Computed values

[DFT (PBEsol)] hexagonal CrNbSe2 (#187), -1% equibiaxial strain in (10-10) (remark: not the ground state): N(E) within ~0.2 eV of EF = 0.379 states/eV per atom, ⟨vF⟩ = 3.573 10⁵ m/s, near-EF spin polarization = 36.66 %, largest local spin magnetic moment μ_spin = 3.400 μB, elastic strain energy = 3.360 meV atom⁻¹, average in-plane normal stress (+ tensile, − compressive) = -2.584 GPa
[r2SCAN meta-GGA] monoclinic Nb4TaN5 (#8), (001) biaxial strain, ε∥ = +3%, ε⊥ = 0: N(E) within ~0.2 eV of EF = 0.056 states/eV per atom, elastic strain energy = 46.59 meV atom⁻¹, average in-plane normal stress (+ tensile, − compressive) = 21.61 GPa
[DFT (PBEsol)] Sn2GeSi2 (Imm2), +2.4% uniaxial strain along [100]: N(E) within ~0.2 eV of EF = 0.078 states/eV per atom, elastic strain energy = 3.658 meV atom⁻¹, uniaxial tensile stress (negative in compression) = 1.943 GPa
[r2SCAN+D3(BJ)-ATM] 2H-TaS2 (P63/mmc): N(E) within ~0.2 eV of EF = 0.729 states/eV per atom
[DFT (PBEsol)] orthorhombic TaTiSi4 (#38): N(E) within ~0.2 eV of EF = 0.452 states/eV per atom
[RPBE] orthorhombic PdTiSi2 (#26): N(E) within ~0.2 eV of EF = 0.426 states/eV per atom
[DFT-LDA] tetragonal Ti5Se4 (#87): N(E) within ~0.2 eV of EF = 0.746 states/eV per atom
[RPBE] orthorhombic NiPdFeMn (#25): N(E) within ~0.2 eV of EF = 0.833 states/eV per atom, ⟨vF⟩ = 3.237 10⁵ m/s, near-EF spin polarization = -63.61 %, largest local spin magnetic moment μ_spin = 3.663 μB